crystal & space group & system & method & remark & result \\
\hline
CsNiCl3 & P63/mmc & (11-20) surface, 14.2 Å film & vdW-DF2 & - & E_vac − E_VBM 5.4 eV \\
HfNiGe & I-4m2 & neutral Ni-on-Hf antisite, under +2% of biaxial strain in the (001) plane (on the ordered crystal's own axes), 24-atom cell & AM05 & - & total spin magnetic moment of the cell 1.9 μ_B; max. atomic spin moment ms 0.809 μ_B \\
VTiCN & R3m & (11-20) surface, 4.4 Å thick film & MACE-MPA-0 (machine-learned potential) & - & specific surface energy 2.7 J/m2 \\
Mo2SeSTe2 & - & freestanding sheet & HSE & doubtful & E_vac − E_VBM 5.0 eV \\